Calculated properties

Rh5Ir3 (space group Pmm2) was studied in r²SCAN, where its permittivity at 633 nm (ε1) equals -34 and its permittivity at 633 nm (ε2) equals 38.
Within r²SCAN, rhombohedral Co6 W7 (space group R-3m, No. 166) is found to have a permittivity at 633 nm (ε1) of -0.61 and a permittivity at 633 nm (ε2) of 31.
ScRu3B4 (space group Cmcm) was studied in r²SCAN, where its permittivity at 633 nm (ε1) equals 18 and its permittivity at 633 nm (ε2) equals 23.
tetragonal Hf2 Mg1 Zr3 (space group P4/mmm, No. 123) was studied in r²SCAN, where its permittivity at 633 nm (ε1) equals -4.5 and its permittivity at 633 nm (ε2) equals 22.
rhombohedral S1 Sn1 Y2 (space group R3m, No. 160) was studied in r²SCAN, where its permittivity at 633 nm (ε1) equals -1.4 and its permittivity at 633 nm (ε2) equals 18.
Within r²SCAN, cubic Ag3 Sc1 (space group Pm-3n, No. 223) is found to have a permittivity at 633 nm (ε1) of -12 and a permittivity at 633 nm (ε2) of 29.
Within r²SCAN, tetragonal Ba2 Ni1 Pt3 Sn4 (space group P-4m2, No. 115) is found to have a permittivity at 633 nm (ε1) of -7.9 and a permittivity at 633 nm (ε2) of 13.
tetragonal Au2 Ca1 Ga1 Zn1 (space group I-4m2, No. 119) was studied in r²SCAN, where its permittivity at 633 nm (ε1) equals -19 and its permittivity at 633 nm (ε2) equals 16.
tetragonal Bi3 In1 Pd12 (space group P4/mmm, No. 123) was studied in r²SCAN, where its permittivity at 633 nm (ε1) equals -6.6 and its permittivity at 633 nm (ε2) equals 37.
Within r²SCAN, orthorhombic Ga3 La1 Pd1 (space group Cmcm, No. 63) is found to have a permittivity at 633 nm (ε1) of -1.3 and a permittivity at 633 nm (ε2) of 18.
tetragonal Al1 Cu4 Y5 (space group P4/mmm, No. 123) was studied in r²SCAN, where its permittivity at 633 nm (ε1) equals -0.87 and its permittivity at 633 nm (ε2) equals 13.
tetragonal Cd1 Ge2 La1 Mg1 (space group I-4m2, No. 119) was studied in r²SCAN, where its permittivity at 633 nm (ε1) equals 4.1 and its permittivity at 633 nm (ε2) equals 22.